{"formula": "F_O in a-InGaZnO4", "case": "first shell of the O site before the defect is introduced: Zn at 1.91 Å, In at 2.16, 2.16 and 2.29 Å", "xc": "HSE06 (relaxed in HSE06)", "remark": "a learned potential made the glass; not checked against measurements; one site in one model", "Fermi level, counted upwards from the conduction band minimum, at which the ion takes two electrons and parts into a neutral O vacancy and a distant ion (charge +1) [eV]": 0.68}